| crystal | system | method | remark | result |
|---|---|---|---|---|
| a-SiO$_2$ with 4.1 surface OH sites per nm² | etch step (*O)SiF3 + PF3(g) → *OPF2 + SiF4(g) (PF3 breaking the last Si-O back bond; once the site has reacted with 2 HF), at the Si atom initially coordinated to three F at 1.56, 1.57 and 1.57 Å and one O at 1.60 Å, breaking the 1.60 Å bond, 1.45 nm² supercell | r2SCAN+rVV10 | this method missed its lab check on barriers; a higher saddle may lie on the way; one patch of a glass that a learned potential made; one site of one small amorphous model; the surface is metastable, as it has a lower form | E$_{act}$ (adsorbed reactants → TS) 1.77 eV; energy of the transition state with respect to the infinitely separated reactants 1.38 eV; backward activation energy E$_a$,b (adsorbed products as reference) 1.30 eV; effective barrier (largest energy rise from an earlier to a later state along the pathway, including desorption) 1.77 eV |
| amorphous Si3N4 with 4.3 NH2 and 4.3 NH per nm², carrying the product of Ru(dmbd)(CO)3 → Ru(dmbd)(CO)2* + CO | reaction Ru(dmbd)(CO)2* + H2 → Ru(dmbd)(CO)(H2)* + CO (with the co-reactant's H-H bond parted), cell footprint 1.16 nm² | r2SCAN+rVV10 | not checked against measurements; its edge-sharing tetrahedra may be unusually reactive; one patch of a glass that a learned potential made; the ligand could probably leave far faster unaided; the slab has a lower form | surface reaction barrier starting from the adsorbed state 2.04 eV; energy of the transition state with respect to the separated reactants 1.96 eV |
| Cl-passivated Si(100)-2×1 with each dimer atom bonded to one Cl | reaction Cl* + B2H6 → H* + B2H5Cl, cell footprint 1.18 nm² | ωB97M-V//r2SCAN+rVV10 | r2SCAN+rVV10 missed its lab check on barriers | surface reaction barrier starting from the adsorbed state 2.06 eV; energy of the transition state with respect to the separated reactants 1.85 eV |